{"compound": "ScRh4In3", "space_group": "C2/m", "method": "r2SCAN+SOC", "density of states N(E) averaged over approximately EF ± 0.4 eV [states/eV per atom]": 0.436}
{"compound": "Ti2Rh", "space_group": "I4/mmm", "system": "(001) slab, 9.7 Å thick film", "method": "vdW-DF-C09", "electron work function [eV]": 3.37}